First-principles data

r2SCAN+rVV10 predicts that one H2 molecule in glassy Y$_2$Si$_2$O$_7$ (at one cell's bottleneck, in a ring of 2 Y, 3 Si and 5 O atoms, centred 1.72 Å from the nearest atom of the undisturbed glass, closest contact H to O 2.18 Å) (remark: not checked against measurements; a learned potential made the glass) has a permeation activation energy E$_P$ (maximum along the most favorable pathway through the glass, measured from the free gas) of 1.12 eV, a migration barrier from the lowest-energy site to the highest saddle point on the most favorable path through the glass of 1.20 eV and a ZPE-corrected minus uncorrected permeation barrier of 0.17 eV.

r2SCAN on r2SCAN+rVV10 geometries gives one Ar atom in amorphous Sc2O3 (remark: not checked against measurements; a learned potential made the glass; in some cells a lower path may be missing, or what the saddle joins is unconfirmed, or the top is approximate, as no saddle converged, or the gas only turns or shifts at the saddle) an activation energy for permeation, from the gas phase to the top of the easiest path through the glass (median of 5 cells) of 5.15 eV and a diffusion energy barrier ΔE$_{diff}$ (top of the easiest pathway through the glass, with the lowest-energy site as zero), median value for 5 cells of 3.19 eV.

r2SCAN+rVV10 gives one CO molecule in glassy TiSi$_2$O$_6$ (at one cell's bottleneck, in a ring of 3 Ti, 4 Si and 7 O atoms, centred 2.13 Å from the nearest atom of the undisturbed glass, closest contact C to O 2.46 Å) (remark: not checked against measurements; a learned potential made the glass) a permeation activation energy E$_P$ (maximum along the most favorable pathway through the glass, measured from the free gas) of 1.07 eV and a ZPE-corrected minus uncorrected permeation barrier of 0.06 eV.

r2SCAN+rVV10 gives one H2O molecule in glassy MgAl$_2$O$_4$ (diffusion bottleneck in a single cell, its center 1.65 Å from the closest atom of the guest-free glass, closest contact d(H–O) = 1.27 Å) (remark: not checked against measurements; a learned potential made the glass; bonds of the glass change; for the intact gas, which may also react with the glass; the gas reacts beyond the saddle) a permeation activation energy E$_P$ (maximum along the most favorable pathway through the glass, measured from the free gas) of 1.96 eV, a migration barrier from the lowest-energy site to the highest saddle point on the most favorable path through the glass of 2.48 eV and a ZPE-corrected minus uncorrected permeation barrier of 0.10 eV.

r2SCAN+rVV10 gives one HF molecule in glassy GeSe$_2$ (diffusion bottleneck in a single cell, its center 2.61 Å from the closest atom of the guest-free glass, closest contact d(H–Se) = 2.14 Å) (remark: not checked against measurements; a learned potential made the glass) a permeation activation energy E$_P$ (maximum along the most favorable pathway through the glass, measured from the free gas) of -0.02 eV, a migration barrier from the lowest-energy site to the highest saddle point on the most favorable path through the glass of 0.43 eV and a ZPE-corrected minus uncorrected permeation barrier of 0.05 eV.

PBE0-D3(BJ) on r2SCAN+rVV10 geometries gives one N2 molecule in glassy ZrSiO$_4$ (remark: not checked against measurements; a learned potential made the glass; in some cells what the saddle joins is unconfirmed, or the barrier is only a lower bound for its path) an activation energy for permeation, from the gas phase to the top of the easiest path through the glass (median of 5 cells) of 2.36 eV and a diffusion energy barrier ΔE$_{diff}$ (top of the easiest pathway through the glass, with the lowest-energy site as zero), median value for 5 cells of 2.20 eV.

r2SCAN on r2SCAN+rVV10 geometries gives one Xe atom in glassy GeS$_2$ (diffusion bottleneck in a single cell, its center 2.59 Å from the closest atom of the guest-free glass, closest contact d(Xe–S) = 3.30 Å) (remark: not checked against measurements; a learned potential made the glass; the top is approximate, as no saddle converged) a permeation activation energy E$_P$ (maximum along the most favorable pathway through the glass, measured from the free gas) of 1.19 eV and a migration barrier from the lowest-energy site to the highest saddle point on the most favorable path through the glass of 0.83 eV.

PBE0-D3(BJ) on r2SCAN+rVV10 geometries predicts that one NO molecule in OSG (SiCOH) with one methyl group per Si atom (modeled as Si$_{22}$C$_{22}$O$_{33}$H$_{66}$) (diffusion bottleneck in a single cell, its center 2.22 Å from the closest atom of the guest-free glass, closest contact d(O–H) = 2.39 Å) (remark: not checked against measurements; the glass is a bond-switching model; the search can miss sites where the gas takes an electron or reacts; the gas only turns or shifts at the saddle; the barrier is only a lower bound for its path; a lower path may be missing) has a permeation activation energy E$_P$ (maximum along the most favorable pathway through the glass, measured from the free gas) of 0.19 eV and a migration barrier from the lowest-energy site to the highest saddle point on the most favorable path through the glass of 0.39 eV.

r2SCAN+rVV10 predicts that one N2 molecule in glassy MgSiO$_3$ (at one cell's bottleneck, in a ring of 3 Mg, 3 Si and 6 O atoms, centred 1.32 Å from the nearest atom of the undisturbed glass, closest contact N to Mg 2.33 Å) (remark: not checked against measurements; a learned potential made the glass; bonds of the glass change; a lower path may be missing; the top is approximate, as no saddle converged) has a permeation activation energy E$_P$ (maximum along the most favorable pathway through the glass, measured from the free gas) of 3.29 eV, a migration barrier from the lowest-energy site to the highest saddle point on the most favorable path through the glass of 3.28 eV and a ZPE-corrected minus uncorrected permeation barrier of 0.06 eV.

PBE0-D3(BJ) on r2SCAN+rVV10 geometries gives one N2 molecule in amorphous Nb2O5 (at one cell's bottleneck, in a ring of 7 Nb and 7 O atoms, centred 2 Å from the nearest atom of the undisturbed glass, closest contact N to O 2.38 Å) (remark: not checked against measurements; a learned potential made the glass; bonds of the glass change; a lower path may be missing) a permeation activation energy E$_P$ (maximum along the most favorable pathway through the glass, measured from the free gas) of 2.27 eV.

rev-vdW-DF2 on r2SCAN+rVV10 geometries predicts that one He atom in glassy Hf$_2$Si$_2$O$_5$N$_2$ (at one cell's bottleneck, in a ring of 1 Hf, 5 Si, 4 N and 2 O atoms, centred 1.98 Å from the nearest atom of the undisturbed glass, closest contact He to O 2.17 Å) (remark: not checked against measurements; a learned potential made the glass) has a permeation activation energy E$_P$ (maximum along the most favorable pathway through the glass, measured from the free gas) of 0.63 eV and a migration barrier from the lowest-energy site to the highest saddle point on the most favorable path through the glass of 0.59 eV.

rev-vdW-DF2 on r2SCAN+rVV10 geometries predicts that one Kr atom in amorphous hydrogenated silicon carbonitride (a-SiCN:H) containing 21 at.% hydrogen (Si$_{46}$N$_{32}$C$_{26}$H$_{28}$ model) (at one cell's bottleneck, in a ring of 10 Si, 7 C and 3 N atoms, centred 1.73 Å from the nearest atom of the undisturbed glass, closest contact Kr to H 2.34 Å) (remark: not checked against measurements; the glass is a bond-switching model) has a permeation activation energy E$_P$ (maximum along the most favorable pathway through the glass, measured from the free gas) of 1.19 eV.

rev-vdW-DF2 on r2SCAN+rVV10 geometries predicts that one He atom in borosilicate glass with four B to 15 Si (modelled as Si30B8O72) (at one cell's bottleneck, in a ring of 6 Si, 2 B and 8 O atoms, centred 2.07 Å from the nearest atom of the undisturbed glass, closest contact He to O 2.26 Å) (remark: not checked against measurements; the glass is a bond-switching model) has a permeation activation energy E$_P$ (maximum along the most favorable pathway through the glass, measured from the free gas) of 0.30 eV and a migration barrier from the lowest-energy site to the highest saddle point on the most favorable path through the glass of 0.36 eV.

PBE0-D3(BJ) on r2SCAN+rVV10 geometries gives one N2 molecule in glassy Y$_2$O$_3$ (at one cell's bottleneck, in a ring of 4 Y and 4 O atoms, centred 1.6 Å from the nearest atom of the undisturbed glass, closest contact N to O 2.19 Å) (remark: not checked against measurements; a learned potential made the glass; bonds of the glass change; the gas is partly an ion, which semilocal DFT favours; a lower path may be missing) a permeation activation energy E$_P$ (maximum along the most favorable pathway through the glass, measured from the free gas) of 3.44 eV and a migration barrier from the lowest-energy site to the highest saddle point on the most favorable path through the glass of 2.40 eV.

PBE0-D3(BJ) on r2SCAN+rVV10 geometries gives one He atom in glassy CaMgSi$_2$O$_6$ (at one cell's bottleneck, in a ring of 2 Mg, 3 Si and 5 O atoms, centred 1.86 Å from the nearest atom of the undisturbed glass, closest contact He to O 2.12 Å) (remark: not checked against measurements; a learned potential made the glass) a permeation activation energy E$_P$ (maximum along the most favorable pathway through the glass, measured from the free gas) of 1.04 eV and a migration barrier from the lowest-energy site to the highest saddle point on the most favorable path through the glass of 0.94 eV.